{"compound": "Rb2HgNiF6", "space_group": "Fm-3m", "method": "r²SCAN+U", "critical temperature for antiferromagnetic order [K]": 11, "mean-field estimate of the ordering temperature [K]": 24, "Curie-Weiss temperature θ_CW [K]": -56, "bandwidth of spin-wave excitations [meV]": 11, "maximum magnon propagation speed [km/s]": 7.1, "smallest spin wave velocity [km/s]": 2.4}